Compound, System, Method, Remark, Length of the shortest oxygen–zinc bond [Å], Maximum O–Zn bond length [Å], Distance from surface O to the bonded Ti atom of the adsorbate [Å]
clean wz-ZnO(10-10) surface, "surface O atom (bonded to 3 Zn, and to Ti of the adsorbate; 1.1 Å below the adsorbate-free surface's top heavy atom; one of 3 alike) beside the adsorbed product of the step TiCl3* → TiCl2* + Cl* (earlier: TiCl4 dissociates at its bond to Cl), surface coverage 0.75 nm⁻²", r²SCAN+rVV10, the product may have lower forms, 1.97, 2.11, 1.93